r2SCAN run on Ga4Al3N3P4 (space group Cm), neutral N vacancy (next to 1 Al and 3 Ga), 42-atom cell, from the pure elements finished: formation energy = 3.01 eV
HSE06 run on Rh2CoAl3 (space group P4/mmm), neutral Rh_Co defect, 24-atom supercell, referenced to the pure elements (remark: doubtful: it includes the strain energy of another functional's geometry) finished: formation energy = -1.70 eV
r2SCAN+rVV10+SOC run on ZrTiCu2Si4 (space group P4mm), neutral Si_i defect, 32-atom supercell, referenced to the pure elements (remark: doubtful: it includes the strain energy of another functional's geometry) finished: formation energy = 0.92 eV
r2SCAN+SOC run on WMoPt2 (space group P4/mmm), neutral V_Mo defect, 32-atom supercell, referenced to the pure elements (remark: doubtful: it includes the strain energy of another functional's geometry) finished: formation energy = 1.63 eV
LDA run on Ta2NbB6 (space group P-31m), neutral Ta vacancy, 27-atom cell, from the pure elements (remark: doubtful: it includes the strain energy of another functional's geometry) finished: formation energy = 1.80 eV
vdW-DF3-opt1 run on Pb7Se6Te (space group R-3m), neutral Se vacancy (site 2 of 3), 42-atom cell, from the pure elements (remark: doubtful: it includes the strain energy of another functional's geometry) finished: formation energy = 2.40 eV
SevenNet-0 (machine-learned potential) run on TiNb2Ru4Al (space group R-3m), neutral V_Ti defect, 32-atom supercell, referenced to the pure elements finished: formation energy = 2.96 eV
r2SCAN+rVV10+SOC run on CdZn7S6Te2 (space group P3m1), neutral Zn interstitial, 48-atom cell, from the pure elements (remark: doubtful: it includes the strain energy of another functional's geometry) finished: formation energy = 2.30 eV
PBEsol run on LaTlI, neutral I_Tl defect in a sheet, 24-atom supercell, referenced to the pure elements (remark: doubtful) finished: formation energy = 0.53 eV
PBEsol run on Y6In2CO (space group Fm-3m), neutral In_i defect, 30-atom supercell, referenced to the pure elements finished: formation energy = 3.62 eV
r2SCAN run on Ti5CN4 (space group I4/mmm), neutral C vacancy, 50-atom cell, from the pure elements finished: formation energy = 1.19 eV
PBEsol run on Ti3CoPd2 (space group P4/mmm), neutral Pd vacancy, 24-atom cell, from the pure elements finished: formation energy = 2.73 eV
HSE06 run on Mg8Pt2Bi3 (space group Cmmm), neutral V_Pt defect, 26-atom supercell, referenced to the pure elements (remark: doubtful: it includes the strain energy of another functional's geometry) finished: formation energy = 3.22 eV
SevenNet-l3i5 (machine-learned potential) run on Ta3Si2 (space group P4/mbm), neutral Ta_Si defect, supercell of 30 atoms, under silicon-rich conditions finished: formation energy = 3.65 eV
r2SCAN run on La6Ge2AsTe3 (space group P-1), neutral V_La defect (next to 1 As, 2 Ge and 3 Te), 36-atom supercell, referenced to the pure elements finished: formation energy = 4.56 eV
r2SCAN run on hexagonal lithium manganese borate, neutral V_O defect (site 1 of 3), 36-atom supercell, referenced to the pure elements (remark: not the ground state) finished: formation energy = 6.09 eV
PBEsol run on Al4P3As (space group Amm2), neutral V_P defect (site 3 of 4), 32-atom supercell, referenced to the pure elements finished: formation energy = 4.09 eV
MS-PBEl run on Fe15Ni (space group Pm-3m), neutral V_Fe defect (site 4 of 4), supercell of 32 atoms, under nickel-rich conditions (remark: doubtful: it includes the strain energy of another functional's geometry) finished: formation energy = 2.19 eV
r2SCAN run on MnIr2Co (space group P4/mmm), neutral N_i defect, 32-atom supercell, referenced to the pure elements finished: formation energy = 1.00 eV
mBEEF run on Y2Sc3AlN6 (space group C2), neutral Al vacancy, 48-atom cell, from the pure elements (remark: doubtful: it includes the strain energy of another functional's geometry) finished: formation energy = 6.84 eV
LDA run on CuSnSbSe3 (space group P2_1/m), neutral V_Sb defect, 24-atom supercell, referenced to the pure elements finished: formation energy = 0.90 eV
r2SCAN run on YZr2Zn (space group P4mm), neutral Zr vacancy (next to 1 Y, 4 Zn and 8 Zr), 32-atom cell, from the pure elements finished: formation energy = 1.96 eV
PBEsol run on La5Pb3Sb (space group P6_3/mcm), neutral V_La defect (7-fold site), 36-atom supercell, referenced to the pure elements finished: formation energy = 2.65 eV
r2SCAN+rVV10 run on Ti6C5F (space group C2/m), neutral V_Ti defect (site 1 of 2), 36-atom supercell, referenced to the pure elements finished: formation energy = 6.40 eV
PET-OMat-S (machine-learned potential) run on Sc5In3N8 (space group Fmm2), neutral V_N defect (site 2 of 4), 32-atom supercell, referenced to the pure elements finished: formation energy = 2.54 eV
MACE-MPA-0+D3(BJ) (machine-learned potential) run on CsNa2CuO2 (space group I4/mmm), neutral V_Cu defect, 30-atom supercell, referenced to the pure elements finished: formation energy = 1.13 eV
PBEsol run on Ir8Co (space group I4/mmm), neutral V_Ir defect (next to 1 Co and 11 Ir), supercell of 27 atoms, under iridium-rich conditions finished: formation energy = 2.18 eV
HSE06 run on BaH2O7Br2 (space group C2/c), neutral Ar_i defect, 24-atom supercell, referenced to the pure elements finished: formation energy = 1.18 eV
LDA run on K2Mo3As3 (space group P-6m2), neutral As_Mo defect (site 1 of 2), 32-atom supercell, referenced to the pure elements (remark: doubtful: it includes the strain energy of another functional's geometry) finished: formation energy = 1.25 eV
PBEsol run on E-phase TiNiSi, neutral V_Si defect, 24-atom supercell, referenced to the pure elements finished: formation energy = 3.95 eV
PBEsol run on Ba2MgAg2 (space group P4/mbm), neutral Ag_i defect, 30-atom supercell, referenced to the pure elements finished: formation energy = 0.40 eV
r2SCAN+SOC run on Ba5Ga2Sb (space group Fmmm), neutral V_Ga defect (site 2 of 2), 32-atom supercell, referenced to the pure elements (remark: doubtful: it includes the strain energy of another functional's geometry) finished: formation energy = 1.37 eV